First-principles data

hybrid DFT (HSE06) run on Ru6Cu2IrCo6 (Cm), +1.6% uniaxial strain along [001] (remark: not the ground state) finished: theoretical band gap = 0.0 eV
B3PW91 run on Ga8Te5Se3 (Pm, monoclinic), Pm ordering, 53% unlike pairs finished: theoretical band gap = 1.6 eV
HSEsol run on NaMoW2Se3 (P2_1/m, monoclinic) finished: theoretical band gap = 0.0 eV
HSEsol run on L12 PtNi3, NSP calculation finished: theoretical band gap = 0.0 eV